Calculated properties

DFT (r2SCAN) gives the (100) surface of La2CrN4 (Pnma) (ending in La over 2 N, N, Cr and LaN) a surface energy of 1.30 J/m².
r²SCAN+U gives a (101)-oriented surface of iron vanadium molybdenum oxide FeVMoO7 (P-1, no. 2) (top layer O (out of FeO2), then Mo, 2 O, O, FeO (out of FeO2) and 2 O) a surface energy of 0.44 J/m².
DFT (r2SCAN) predicts that CeBS3 (010) (Pna2_1, no. 33) (top layer S, then S) has a surface energy of 0.56 J/m².
r²SCAN+rVV10 gives the (0001) surface of Sr5Bi2Te2S6 (P-3m1) (ending in Te over Bi) a surface energy of 0.15 J/m².